formula, symmetry, system, method, remark, electron effective mass [electron masses]
K3TaO8, I-42m, +0.8% biaxial strain in the (001) plane, PBEsol, -, 1.50
BaPbTiO4, I4mm, -, PBE+U, doubtful, 0.85
ordered Si0.5Sn0.5, P3m1, under biaxial strain of -0.5% in the (0001) plane, LDA, -, 0.20
GeSi2O6, C2, -, PBEsol, -, 0.52
CaTiO3, P4mm, -, r2SCAN+SOC, -, 0.67
ZrSi7C8, Pm, -, TPSS, doubtful, 0.47
Hf2ZrSiS8, Cm, -, PBE, -, 0.56
Sc3InN4, P-43m, "+1% biaxial strain in the (111) plane, other dimensions held", rev-vdW-DF2, -, 0.31
ordered In0.75Al0.25P, Cm, at the lattice parameters of Ga3AlP4, r2SCAN+D3(BJ), -, 0.33
Cd3PbS3Se, P3m1, at the lattice parameters of Cd3HgS3Se, PBEsol, -, 0.26
HfSi2N4, R3m, -, PBEsol, -, 0.45
ordered Cd0.5Zn0.5Br2, -, two-dimensional crystal, GLLB-SC, -, 0.45